Relaxed structures from a DFT study of the reaction Ru(CH2CHCH2)2(cod)* → Ru(CH2CHCH2)(cod)* + CH2CHCH2* on Ru(0001) precovered with 10.1 H per nm²

They can include metastable forms and reference structures, such as a clean host or a free molecule. Learned potentials proposed many of the starting structures, and made any amorphous part.

A slab (H16Ru100), relaxed in rev-vdW-DF2 with the first 50 atoms held:
116
Lattice="13.5531 0 0 -6.7765 11.7373 0 0 0 27.5" pbc="T T F"
Ru 0 1.565 6
Ru 2.711 1.565 6
Ru 5.421 1.565 6
Ru 8.132 1.565 6
Ru 10.842 1.565 6
Ru -1.355 3.912 6
Ru 1.355 3.912 6
Ru 4.066 3.912 6
Ru 6.777 3.912 6
Ru 9.487 3.912 6
Ru -2.711 6.26 6
Ru 0 6.26 6
Ru 2.711 6.26 6
Ru 5.421 6.26 6
Ru 8.132 6.26 6
Ru -4.066 8.607 6
Ru -1.355 8.607 6
Ru 1.355 8.607 6
Ru 4.066 8.607 6
Ru 6.776 8.607 6
Ru -5.421 10.955 6
Ru -2.711 10.955 6
Ru 0 10.955 6
Ru 2.711 10.955 6
Ru 5.421 10.955 6
Ru 1.355 0.782 8.138
Ru 4.066 0.782 8.138
Ru 6.777 0.782 8.138
Ru 9.487 0.782 8.138
Ru 12.198 0.782 8.138
Ru 0 3.13 8.138
Ru 2.711 3.13 8.138
Ru 5.421 3.13 8.138
Ru 8.132 3.13 8.138
Ru 10.843 3.13 8.138
Ru -1.355 5.477 8.138
Ru 1.355 5.477 8.138
Ru 4.066 5.477 8.138
Ru 6.777 5.477 8.138
Ru 9.487 5.477 8.138
Ru -2.711 7.825 8.138
Ru 0 7.825 8.138
Ru 2.711 7.825 8.138
Ru 5.421 7.825 8.138
Ru 8.132 7.825 8.138
Ru -4.066 10.172 8.138
Ru -1.355 10.172 8.138
Ru 1.355 10.172 8.138
Ru 4.066 10.172 8.138
Ru 6.777 10.172 8.138
Ru 0 1.565 10.256
Ru 2.713 1.562 10.27
Ru 5.426 1.562 10.257
Ru 8.132 1.564 10.259
Ru 10.845 1.563 10.273
Ru -1.354 3.91 10.274
Ru 1.359 3.913 10.264
Ru 4.066 3.908 10.271
Ru 6.776 3.914 10.256
Ru 9.489 3.911 10.272
Ru -2.712 6.261 10.267
Ru -0.001 6.258 10.257
Ru 2.713 6.26 10.257
Ru 5.421 6.261 10.264
Ru 8.135 6.26 10.262
Ru -4.061 8.604 10.261
Ru -1.35 8.61 10.258
Ru 1.353 8.609 10.265
Ru 4.063 8.605 10.265
Ru 6.777 8.609 10.271
Ru -5.417 10.956 10.268
Ru -2.706 10.95 10.256
Ru -0.007 10.957 10.259
Ru 2.709 10.954 10.262
Ru 5.421 10.953 10.259
Ru 1.338 0.793 12.346
Ru 6.782 0.772 12.322
Ru -2.671 7.846 12.345
Ru -0.008 7.823 12.322
Ru -1.346 10.162 12.322
Ru 1.323 10.174 12.34
Ru 4.083 0.774 12.361
Ru 9.454 0.78 12.363
Ru 12.234 0.78 12.365
Ru 0.028 3.1 12.366
Ru 2.691 3.113 12.368
Ru 5.442 3.102 12.365
Ru 8.113 3.097 12.363
Ru 10.848 3.127 12.393
Ru -1.343 5.505 12.364
Ru 1.34 5.489 12.361
Ru 4.049 5.486 12.392
Ru 6.774 5.457 12.385
Ru 9.514 5.486 12.393
Ru 2.671 7.826 12.366
Ru 5.425 7.825 12.39
Ru 8.149 7.836 12.391
Ru -4.053 10.178 12.361
Ru 4.065 10.191 12.391
Ru 6.78 10.197 12.367
H -1.316 2.324 13.432
H 4.093 2.309 13.42
H 9.439 2.323 13.431
H -2.704 4.715 13.43
H 0.018 4.733 13.419
H 2.692 4.71 13.417
H 5.428 4.679 13.414
H 8.116 4.682 13.407
H 4.041 7.038 13.421
H 6.781 7.039 13.416
H -4.042 7.065 13.42
H -5.401 9.404 13.42
H 2.663 9.398 13.412
H 5.413 9.41 13.421
H -4.033 11.727 13.415
H 4.059 11.723 13.414
